DFT results

Q: What does LDA give for ScBa2TaO6 (Pmmm) (on the lattice of ScPb2TaO6)?
A: The electron effective mass is 0.53 electron masses.

Task: estimate the PET-OMat-S+D3(BJ) (machine-learned potential) result for GaScAlN3 (Imm2) (remark: without LO-TO splitting).
Answer: highest zone-center phonon 643 cm⁻¹

Task: estimate the GW (G0W0 from PBE) result for luzonite-type Ga3AlAs4 (under 4 GPa).
Answer: calculated band gap 1.7 eV
Measurements on Ga0.75Al0.25As (alloy, F-43m) find a band gap of 1.81 eV (film, 300 K, direct, reflectivity).

Task: estimate the PBEsol result for GeSiO4 (P-421m) (+2.4% biaxial strain in the (001) plane).
Answer: lattice constant a 4.408 Å, lattice constant c 5.511 Å, density 5.107 g/cm³, mean distance to the nearest neighbour 1.790 Å, shortest distance from Ge to its first shell of neighbours 1.872 Å and longest distance from Ge to its first shell of neighbours 1.949 Å

Q: What does PET-OMAD-S (machine-learned potential) give for InTl4AlSb6 (Cm)?
A: The bulk modulus is 39 GPa.

Task: estimate the PBE+D3(BJ) result for GeSe2 (P-3m1) (on the lattice of TiSe2).
Answer: mean distance to the nearest neighbour 2.534 Å and mean distance from the Ge site to its 6 nearest neighbours 2.534 Å

Task: estimate the PBEsol result for La2ScIn9 (P-3m1) (+1% equibiaxial strain in (0001)).
Answer: density of states within about 0.4 eV of the Fermi level 0.494 states/eV per atom and mean in-plane stress, positive in tension 1.099 GPa

Task: estimate the MACE-MPA-0 (machine-learned potential) result for RuNi2Co3 (P3m1).
Answer: elastic constant C44 79.97 GPa, Poisson's ratio (Hill average) 0.292, longitudinal speed of sound in a polycrystal 5.960 km/s, transverse speed of sound in a polycrystal 3.229 km/s and elastic Debye temperature 474.9 K